SevenNet-l3i5 (machine-learned potential) predicts that Au₁₂In₃Sn (P4/mmm, #123) has an E_form of -0.1 eV atom⁻¹.
SCAN+rVV10 gives ordered Cd₀.₂₅Hg₀.₇₅Te (I-42m, #121) an E_form of -0.2 eV atom⁻¹.
LDA predicts that Ti2CdBr4 (C2/m) (remark: doubtful: it includes the strain energy of another functional's geometry) has an E_form of -1.2 eV atom⁻¹.
vdW-DF-cx predicts that Ba₂CaS₃ (P-3m1, #164) has an E_form of -2.4 eV atom⁻¹.
HSE06 gives ScInPbI₆ (P312, #149) (remark: doubtful: it includes the strain energy of another functional's geometry) an E_form of -1.1 eV atom⁻¹.
r2SCAN predicts that ordered Cd₀.₇₅Mg₀.₂₅Se₀.₆₂₅Te₀.₃₇₅ (P3m1, #156) has an E_form of -0.8 eV atom⁻¹.
LAK gives Ba2SrGaO (P4/mmm) an E_form of -1.3 eV atom⁻¹.
PBEsol predicts that Hf₃Ga₅ (Pmmm, #47) has an E_form of -0.5 eV atom⁻¹.